| formula | space group | case | theory | remark | result |
|---|---|---|---|---|---|
| B1 zirconium mononitride | - | - | DFT-PBE | without LO-TO splitting | highest optical phonon frequency at Γ 477 cm⁻¹ |
| Nb2W | P-3m1 | - | DFT-PBE | without LO-TO splitting | highest optical phonon frequency at Γ 212 cm⁻¹ |
| AgTi | Pm-3m | on the lattice of MgAg | DFT-r2SCAN | - | DOS near E_F (about ±0.2 eV) 0.740 states/eV per atom; mean Fermi speed 3.677 10⁵ m/s; spin polarization near E_F 5.98 %; largest local magnetic moment (spin contribution) 0.740 μB |
| Fe2CuSr3O6 | P4/mmm | -1.6% biaxial strain in the (001) plane | PET-OMat-S (machine-learned potential) | - | average volume per atom 13.8 Å^3/atom |